Simulation summary

| Formula | Space group | System | Method | Remark | ²⁹Si a_iso [MHz] | Axial component b of the ²⁹Si hyperfine tensor (A∥ = a + 2b) [MHz] |
|---|---|---|---|---|---|---|
| 3C-SiC | F-43m | N on C's site next to a vacancy of Si, 3C polytype, charge -1, spin 1, about C3v symmetry, nucleus: Si with 4 C at 1.82 to 1.91 Å, 1.82 Å from the atom with the most spin, mean of 3 alike | HSE06 | the isotropic part lacks core polarization | 13.0 | 0.13 |